When a surface As atom (bonded to 2 Ga and In, and to Si of the adsorbate; 0.5 Å below the adsorbate-free surface's top heavy atom) beside reacted SiH2Cl2 (split into ClH2Si (on As) and Cl (on Ga)) on bare In0.5Ga0.5As(110) (coverage 0.69 per nm²) is calculated with HSE06 ΔSCF on r2SCAN+rVV10 geometries (remark: its lab check passed, but had no case like this; the alloy is an ordered stand-in; its calibration, in a metal, may not carry over; other products may be lower), the E<sub>B</sub>(As 3d5/2) (adsorbate-free surface E<sub>vac</sub> = 0, calibrated to one experimental line) is 46.07 eV. When a surface As atom (bonded to 3 Ga, and to Zr of the adsorbate; 0.2 Å below the adsorbate-free surface's top heavy atom; one of 2 alike) beside intact adsorbed ZrCl4 on bare (110) face of GaAs (at a coverage of 0.74/nm²) is calculated with HSE06 ΔSCF on r2SCAN+rVV10 geometries (remark: its lab check passed, but had no case like this; its calibration, in a metal, may not carry over), the E<sub>B</sub>(As 3d5/2) (adsorbate-free surface E<sub>vac</sub> = 0, calibrated to one experimental line) is 45.64 eV.